Calculated properties

Crystal	Space group	Case	Functional	Remark	Result
TiVO4	P21/c	-	r²SCAN	doubtful	DOS near EF (about ±0.4 eV) 0.331 states/eV per atom; electron spin polarization in an energy window around EF 98.03 %
ScTaSbP	P-6m2	+1.2% uniaxial strain along [0001]	GGA-PBEsol	-	DOS near EF (about ±0.4 eV) 0.440 states/eV per atom; elastic strain energy 1.045 meV atom⁻¹; uniaxial tensile stress (negative in compression) 1.198 GPa
BaO9Ru3Sr2	P4/mmm	-1% uniaxial strain along [100]	GGA-PBE	-	DOS near EF (about ±0.4 eV) 0.529 states/eV per atom; electron spin polarization in an energy window around EF -4.97 %; largest atomic spin magnetic moment 1.402 Bohr magnetons
CoNi5O6	P-3m1	+2.4% biaxial strain in the (0001) plane	GGA-PBEsol	-	DOS near EF (about ±0.4 eV) 0.327 states/eV per atom; electron spin polarization in an energy window around EF -64.95 %; largest atomic spin magnetic moment 2.338 Bohr magnetons; elastic strain energy 6.640 meV atom⁻¹; mean in-plane stress σ∥ (positive = tensile) 5.285 GPa
Co2Ge	Pnma	-	GGA-PBE	-	DOS near EF (about ±0.4 eV) 1.018 states/eV per atom; electron spin polarization in an energy window around EF -36.84 %
InLi2Pb	Cmcm	-	GGA-PBE	-	DOS near EF (about ±0.4 eV) 0.364 states/eV per atom; configurational energy relative to the ordered P4/mmm structure containing 67% unlike pairs 2.863 meV atom⁻¹
Mo3NbSe8	Pmm2	-2.25% biaxial strain in the (001) plane, other dimensions held	LAK	doubtful	DOS near EF (about ±0.4 eV) 0.250 states/eV per atom
N6Nb4TiV	Pmm2	at 12 GPa	GGA-PBEsol	-	DOS near EF (about ±0.4 eV) 0.504 states/eV per atom
NbSn2	Fddd	-	r²SCAN	-	DOS near EF (about ±0.4 eV) 0.481 states/eV per atom
Mo2ReS8W	Pmm2	+1.5% uniaxial strain along [001]	PBE+D3(BJ)	doubtful: the average over energy may be far from the value at the Fermi level itself, and can even change the other way	DOS near EF (about ±0.4 eV) 0.233 states/eV per atom
B4Fe7Mn	Cmm2	-	GGA-PBE	-	DOS near EF (about ±0.4 eV) 0.902 states/eV per atom; electron spin polarization in an energy window around EF 1.36 %; largest atomic spin magnetic moment 1.772 Bohr magnetons
Mo3ReS5Se3	Cm	+2.4% biaxial strain in the (100) plane	LDA	doubtful	DOS near EF (about ±0.4 eV) 0.278 states/eV per atom
InB4AlN6	P3m1	-	GGA-PBEsol	-	DOS near EF (about ±0.4 eV) 0.078 states/eV per atom
Si2C	P3m1	at 4 GPa	GGA-PBEsol	-	DOS near EF (about ±0.4 eV) 0.151 states/eV per atom
Hf5NbN6	P-3m1	-	GGA-PBE	-	DOS near EF (about ±0.4 eV) 0.327 states/eV per atom
Sc2YN3	P-3m1	-	GGA-PBE	-	DOS near EF (about ±0.4 eV) 0.035 states/eV per atom